orthorhombic Sc6Te2Se [#62] by r2SCAN+rVV10 => total magnetic moment per atom 0.00 Bohr magnetons per atom